With DFT (PBEsol), we obtain for tetragonal GaInPSb in P-4m2 an elastic constant C44 of 35.90 GPa, a Poisson's ratio (Hill average) of 0.283, a Vickers hardness (empirical estimate) of 4.417 GPa, a longitudinal speed of sound in a polycrystal of 4.303 km/s, a transverse speed of sound in a polycrystal of 2.369 km/s and an elastic Debye temperature of 262.5 K. With SevenNet-0 (machine-learned potential), we obtain for rhombohedral Al4Ni2PtHf in R3m an elastic constant C44 of 31.59 GPa, a Poisson's ratio (Hill average) of 0.380, a longitudinal speed of sound in a polycrystal of 4.489 km/s, a transverse speed of sound in a polycrystal of 1.978 km/s and an elastic Debye temperature of 271.5 K. With PET-OMat-S (machine-learned potential), we obtain for tetragonal HgAg2Sc3 in P4/mmm an elastic constant C44 of 42.69 GPa, a Poisson's ratio (Hill average) of 0.327, a longitudinal speed of sound in a polycrystal of 3.999 km/s, a transverse speed of sound in a polycrystal of 2.028 km/s and an elastic Debye temperature of 245.8 K. Calculations on trigonal W5Ta4 in P-3m1 with PET-OMAD-S (machine-learned potential) yield an elastic constant C44 of 78.55 GPa, a Poisson's ratio (Hill average) of 0.353, a longitudinal speed of sound in a polycrystal of 4.299 km/s, a transverse speed of sound in a polycrystal of 2.047 km/s and an elastic Debye temperature of 269.4 K.